Simulation summary

| crystal | space group | system | theory | remark | result | expt. |
|---|---|---|---|---|---|---|
| Ag2HgGeSe3Te | Cm | - | PET-OMAD-S (machine-learned potential) | - | atomic volume 27.1 Å³/atom | - |
| WGe₅C₆ | C222 | lattice parameters set to WSi₅C₆ values | DFT (LDA) | - | DOS near EF (about ±0.4 eV) 0.333 states/eV per atom | - |
| PdIn₂F₆ (palladium indium fluoride) | Fm3̄m | - | SevenNet-l3i5 (machine-learned potential) | without LO-TO splitting | ω_max(Γ) 506 1/cm | - |
| Na4BaBi2 | R-3m | - | vdW-DF-cx | - | enthalpy of formation -0.60 eV/atom | - |
| Zr₄Fe₂Pd₂Bi₃Sb | C2 | lattice parameters set to Zr₄Fe₂Ni₂Bi₃Sb values | DFT-HSE06 | without LO-TO splitting | ω_max(Γ) 269 1/cm | - |
| InGa₂Sb₃ (indium gallium antimonide) | I4̄m2 | at p = 1 GPa | DFT-PBEsol | - | theoretical Eg 0.00 eV | - |
| Re₂FeAl intermetallic | Pmmm | - | optB88-vdW | - | total magnetic moment per atom 0.24 Bohr magnetons per atom | - |
| ZnSiN₂ | R3̄m | - | GLLB-SC | - | theoretical lowest direct bandgap 4.496 eV | - |
| Li₂BaSe₂ (lithium barium selenide) | I4/mmm | - | DFT-PBEsol | - | atomic volume 22.3 Å³/atom | - |
| TiRhAu intermetallic | C2/c | lattice parameters set to TiRhCu values | PET-OMat-S (machine-learned potential) | - | lowest zone-centre optic mode frequency (negative when imaginary) 91.30 1/cm | - |
| LaCeIr2Ga6 | Amm2 | +2% biaxial strain in the (001) plane, other dimensions held | DFT-r2SCAN | without LO-TO splitting | ω_max(Γ) 240 1/cm | - |
| MnGaAl | P42/mmc | - | DFT-HSE06 | doubtful | lowest zone-centre optic mode frequency (negative when imaginary) 57.73 1/cm | - |
| CaFe₂As₂ (calcium iron arsenide) | P3̄m1 | - | rev-vdW-DF2 | not the ground state | theoretical Eg 0.00 eV | - |
| ordered Cs₀.₇₅Rb₀.₂₅HPo | Imm2 | - | WC | doubtful: it includes the strain energy of another functional's geometry | alloy formation enthalpy from the Amm2 parent compounds RbHPo and CsHPo 1.929 meV/atom | - |
| B2 CoAl | Pm-3m | +3% biaxial strain in the (111) plane | DFT-r2SCAN | - | a-axis length 2.870 Å; ρ 6.043 g/cm³; mean nearest-neighbour distance 2.418 Å; minimum distance from Co to its nearest neighbors 2.418 Å; maximum distance from Co to its first-shell neighbors 2.507 Å; relative change in the (111) interplanar spacing -1.117 % | unstrained CoAl (β, Pm-3m): a = 2.854 Å; unstrained CoAl (Pm-3m): density 6.1 g/cm³ |
| MgAg₂GeSe₄ | I4̄ | - | DFT-HSE06 | - | theoretical Eg 1.60 eV | - |